Calculated properties

harmonic transition-state theory on optB88-vdW//rev-vdW-DF2 gives the reaction Ru(acac)3* + O* → Ru(acac)2* + CH3C(O)2CHC(CH3)O* on Ru(0001) (acac: acetylacetonate) (remark: the same calculation in rev-vdW-DF2 missed its lab check on barriers; an adsorbed state has a lower form, perhaps behind a barrier; the saddle is only one stage's, and another may be higher; a lower minimum lies just before the saddle; DFT didn't follow the whole path) a log10 k_fwd (s⁻¹ per site, unit coverages) at 200 °C of 2.2, a log10 k_fwd (s⁻¹ per site, unit coverages) at 300 °C of 4.1 and a log10 k_fwd (s⁻¹ per site, unit coverages) at 400 °C of 5.4.